Calculated properties

According to r²SCAN, the (010) surface of Ca3InN3 in Cmcm (outermost layer Ca, subsurface Ca2N3) has a surface energy of 0.7 J m-2.
At the r2SCAN+rVV10 level, the (011) surface of CsGdSiS4 in P212121 (ending in half a plane of S over half a plane of Gd, S, Si, half a plane of S and S) shows a surface energy of 0.4 J m-2.
According to r²SCAN, the (100) surface of HfTiN in Cmmm (outermost layer Ti, subsurface Hf2N2) has a surface energy of 2.2 J m-2.
At the r²SCAN level, the (100) surface of TiNbN2 in P4/mmm (ending in half a plane of NbN over TiN) shows a surface energy of 1.9 J m-2.
At the r²SCAN level, the (0001) surface of BaIrSbO6 in P312 (outermost layer half a plane of Ba, subsurface 3 O) shows a surface energy of 0.8 J m-2.
According to r²SCAN, the (110) surface of Sr6NbO8 in Fm-3m (outermost layer half a plane of Sr, subsurface 2 O) has a surface energy of 0.6 J m-2.
According to r²SCAN, the (010) surface of LaIrIn2 in Cmcm (ending in La over 2 In) has a surface energy of 0.9 J m-2.
According to r2SCAN+rVV10, the (170) surface of HfS3 in Cmcm (outermost layer S, subsurface S, Hf, S, S, S, S, Hf, S and Hf) has a surface energy of 0.3 J m-2.
According to r²SCAN, the (010) surface of Sc5Rh2In4 in Pbam (outermost layer half a plane of Sc, subsurface In) has a surface energy of 1.4 J m-2.
At the r²SCAN level, the (001) surface of RbVO2(SeO4)·3H2O in P2_1 (outermost layer O, subsurface H) shows a surface energy of 0.2 J m-2.
At the r²SCAN level, the (0001) surface of geikielite (MgTiO3) in R-3 (outermost layer Mg, subsurface 3 O) shows a surface energy of 1.2 J m-2.
At the r²SCAN level, the (110) surface of B2 CoSi (outermost layer CoSi, subsurface CoSi) shows a surface energy of 1.0 J m-2.
At the r²SCAN level, the (101) surface of Co3Ga2Ge2 in Immm (ending in Ge over Co) shows a surface energy of 1.2 J m-2.
At the r²SCAN level, the (100) surface of FePS in P21/c (ending in S over Fe) shows a surface energy of 1.0 J m-2.
According to r²SCAN, the (110) surface of Rh2WO6 in P4_2/mnm (outermost layer O (out of 3 O), subsurface 2 O (out of 3 O) and Rh4W2O6) has a surface energy of 1.4 J m-2.
According to r²SCAN, the (111) surface of β′-AgZn in Pm-3m (outermost layer half a plane of Ag, subsurface Zn) has a surface energy of 1.1 J m-2.
According to r²SCAN, the (20-1) surface of Nd2AuP2O in C2/m (outermost layer Nd, subsurface P) has a surface energy of 0.9 J m-2.
According to r²SCAN, the (011) surface of RbH2PO3 in P21/c (ending in H over H and O) has a surface energy of 0.2 J m-2.
According to r²SCAN, the (110) surface of LaBiAl2O6 in Imm2 (ending in Bi0.5O1.5 (out of BiO2) over Al) has a surface energy of 1.3 J m-2.
At the r²SCAN level, the (100) surface of Cu3Au-type TaIr3 (outermost layer half a plane of Ir, subsurface TaIr) shows a surface energy of 3.6 J m-2.
According to r²SCAN, the (111) surface of Na3In(PO4)2 in C2/m (outermost layer half a plane of Na, subsurface O) has a surface energy of 0.7 J m-2.
According to r²SCAN, the (101) surface of UAs2 in P4/nmm (outermost layer As, subsurface As and U) has a surface energy of 1.1 J m-2.
At the r²SCAN level, the (011) surface of CaGeSiO5 in C2/c (outermost layer O, subsurface 2 O and CaO) shows a surface energy of 1.5 J m-2.
According to r²SCAN, the (013) surface of Mg6GaGe2 in Immm (outermost layer 3 Mg, subsurface GaGe2) has a surface energy of 0.7 J m-2.
According to r²SCAN, the (11-21) surface of Ba3Si6O12N2 in P-3 (ending in N over SiO) has a surface energy of 1.0 J m-2.
According to r²SCAN, the (010) surface of Nb3VO8 in Cm (outermost layer Nb3VO8, subsurface Nb3VO8) has a surface energy of 0.8 J m-2.
At the r²SCAN level, the (210) surface of Ba2MgSeO6 in Fm-3m (outermost layer half a plane of Ba2O2, subsurface O) shows a surface energy of 1.0 J m-2.
At the r²SCAN level, the (100) surface of NiPd5 in P4/mmm (outermost layer half a plane of Pd, subsurface NiPd2) shows a surface energy of 1.8 J m-2.
At the r2SCAN+rVV10 level, the (0001) surface of MoSeS in P-3m1 (outermost layer S, subsurface Mo) shows a surface energy of 0.2 J m-2.
According to r²SCAN, the (010) surface of petedunnite (CaZnSi2O6) in C2/c (outermost layer half a plane of O, subsurface Ca) has a surface energy of 0.9 J m-2.
At the r²SCAN level, the (100) surface of Ti6In2O in C2/m (outermost layer TiIn, subsurface 2 Ti) shows a surface energy of 1.7 J m-2.
At the r²SCAN level, the (121) surface of PtCu4 in I4/m (outermost layer PtCu4, subsurface PtCu4) shows a surface energy of 1.5 J m-2.